First-principles data

transition-state theory on rev-vdW-DF2//r2SCAN+rVV10 (no better than guessing on published processes) gives the initial uptake of HfI4 after the inhibitor pyridine (100 Pa; a full layer wherever it stays) on pristine Cu(111) compared to a-SiO2 with a surface OH density of 4.1 per nm² (precursor supplied at 10 Pa) (remark: this method missed its lab check on sticking probabilities; first steps on ideal surfaces, not a film's selectivity; one patch of a glass that a learned potential made; the reference surface relaxed to a lower form; the slab has a lower form; this approach missed its lab check on selectivity; uptake on Cu(111) is rough) an orders of magnitude by which uptake on Cu(111) is faster than on SiO2 at 150 °C of 0.0, an orders of magnitude by which uptake on Cu(111) is faster than on SiO2 at 250 °C of 0.0 and an orders of magnitude by which uptake on Cu(111) is faster than on SiO2 at 350 °C of -0.8.